First-principles data

- pristine RuAl(110), surface Ru atom (bonded to 2 H, 6 Al and 4 Ru, and to B of the adsorbate; 0.2 Å above the adsorbate-free surface's top heavy atom) beside reacted B2H6 (split into B2H4 (on Ru) and 2 × H (on Ru)), coverage 1.00 per nm²: PBEsol ΔSCF on r²SCAN+rVV10 geometries (remark: its lab check passed, but had no case like this; other products may be lower) ruthenium 3d5/2 core-electron binding energy shift (ΔCEBE) from the same level in the substrate 0.72 eV